Calculated properties

When C6H6 adsorbed on Co(0001) is calculated with r2SCAN+rVV10//rev-vdW-DF2 (remark: the same calculation in rev-vdW-DF2 missed its lab check on binding energies), the Gibbs adsorption energy within the harmonic approximation at 200 °C and 10 Pa is -0.47 eV, the Gibbs adsorption energy within the harmonic approximation at 300 °C and 10 Pa is -0.22 eV and the Gibbs adsorption energy within the harmonic approximation at 400 °C and 10 Pa is 0.02 eV.